## monoclinic As₂P (C2/m), absolute temperature 600 K
r2SCAN+rVV10 results
v_median of heat carriers along the axis of largest κ: 2.3 km/s
median relaxation time of heat-carrying phonons along the highest-κ direction: 9.5 ps

## orthorhombic TiGeO₄ (Cmmm), absolute temperature 300 K
DFT-r2SCAN results
lattice thermal conductivity along the a axis within a single 100 nm grain: 8.3 W/(m K)
intragrain lattice thermal conductivity along b for a grain size of 100 nm: 11 W/(m K)
grain-interior phonon thermal conductivity parallel to c at 100 nm grain size: 19 W/(m K)